Simulation summary

| formula | theory | remark | thermochemical reaction threshold ΔE(0 K) [eV] |
|---|---|---|---|
| the gas-phase dissociative electron attachment e⁻ + CuF → Cu⁻ + F | ωB97M-V//ωB97X-D3(BJ) | not checked against measurements | 3.12 |
| the gas-phase ion-pair formation e⁻ + GeF(NH2)2 → Ge(NH2)2⁺ + F⁻ + e⁻ | r2SCAN-D4//ωB97X-D3(BJ) | not checked against measurements | 8.65 |